Computed values

Si$_{40}$O$_{40}$N$_{18}$C$_{10}$H$_{14}$ model of amorphous SiOCN with 11 at.% hydrogen, reaction Si-C + HCl → Si-Cl + H-C of one molecule with one Si-C bond, at one 1.98 Å bond picked for a low product, with the attacked Si bonded to 2 O, 1 N and 1 C, and the leaving C to 2 H and 2 Si at angles of 97°, 109° and 140° to the bond by rev-vdW-DF2 on r2SCAN+rVV10 geometries (remark: not checked against measurements; the glass is a bond-switching model) => energy of the pre-reaction complex relative to the gas-phase molecule and the bare glass -0.57 eV